Simulation summary

Ag2FeSi2O6 [Fdd2]; PBE+U; largest on-site spin moment 3.720 Bohr magnetons
MnFePdNi₅ [No. 123]; r²SCAN; largest on-site spin moment 3.804 Bohr magnetons